Simulation summary

We ran HSE06 on a (0001) slab of Co<sub>4</sub>Ni<sub>3</sub> (space group P6<sub>3</sub>/m, No. 176) (4.0 Å thick layer) and found that its density of states within about 0.2 eV of the Fermi level is 0.149 states/eV per atom, its spin polarisation near the Fermi level is 77.32 % and its largest spin moment on one atom is 2.223 μB.
When Ti<sub>16</sub>Cu<sub>2</sub>Ag<sub>9</sub> (space group C2/m, No. 12) (dopants far apart) is calculated with rMS-RPBEl, the density of states within about 0.4 eV of the Fermi level is 0.841 states/eV per atom.
When a neutral P-on-Ga antisite defect (site 2 of 2) in In<sub>2</sub>GaP<sub>3</sub> (space group R3, No. 146) (24-site supercell, all Δμ = 0 relative to the elemental phases) is calculated with PBEsol, the formation energy is 2.5 eV.
We ran rVV10 on CaMg<sub>2</sub>Cu<sub>4</sub> (space group I4/mmm, No. 139) and found that its density of states within about 0.4 eV of the Fermi level is 0.381 states/eV per atom.
We ran PBEsol on KTl<sub>2</sub>Br<sub>3</sub> (space group Immm, No. 71) and found that its volume is 35 Å³/atom.
We ran PET-OMat-S (machine-learned potential) on a (110) slab of V<sub>5</sub>Al<sub>4</sub> (space group I4/mmm, No. 139) (6.1 Å thick layer) and found that its surface energy is 1.6 J/m2.
We ran HSE06 on TaMoSe<sub>2</sub>Te<sub>2</sub> (space group P3m1, No. 156) (remark: doubtful) and found that its largest spin moment on one atom is 0.574 μB.
When Cr on the Mg site (4-fold site) in hexagonal Mg<sub>3</sub>BN<sub>3</sub> (on 1 of 18 sublattice sites) is calculated with r²SCAN (remark: doubtful), the largest spin moment on one atom is 3.057 μB.
When As substituting for N (site 1 of 6) in Ta3Nb4CN6 (space group P3m1) (16.7% As) is calculated with WC, the density of states within about 0.4 eV of the Fermi level is 0.298 states/eV per atom.
We ran GAM on Fe substituting for Nb in NbSi4C5 (space group P3m1) (1 in 7) (remark: doubtful: it includes the strain energy of another functional's geometry) and found that its substitution energy is -0.4 eV.
We ran optPBE-vdW on K<sub>2</sub>YSbS<sub>4</sub> (space group P2/m, No. 10) and found that its calculated widest gap near the Fermi level is 1.711 eV and its calculated gap between filled and empty levels is 1.711 eV.
We ran optB86b-vdW+U on PbMn<sub>2</sub>Br<sub>6</sub> (space group C2/m, No. 12) (remark: doubtful) and found that its hole mass (harmonic mean over directions) is 1.267 m_e.
We ran HSE06 on MgZnSe<sub>2</sub> (space group Cmmm, No. 65) and found that its formation energy is -1.1 eV/atom.
We ran optB88-vdW on Fe<sub>4</sub>CoNiSn<sub>6</sub> (space group Immm, No. 71) and found that its density of states within about 0.4 eV of the Fermi level is 0.774 states/eV per atom, its spin polarisation near the Fermi level is -31.64 % and its largest spin moment on one atom is 1.391 μB.
When a neutral Mn vacancy defect in MnCo<sub>2</sub>Sn (space group P4/mmm, No. 123) (32-site supercell, all Δμ = 0 relative to the elemental phases) is calculated with PET-OMat-S (machine-learned potential), the formation energy is 2.0 eV.
When InGaSe2 (space group P-1) is calculated with PBEsol, the density is 5.532 g/cm³, the mean distance to the nearest neighbour is 2.572 Å, the lattice constant a is 6.200 Å, the lattice constant b is 6.265 Å, the lattice constant c is 6.812 Å and the mean distance from Ga to its 4 nearest neighbours is 2.433 Å.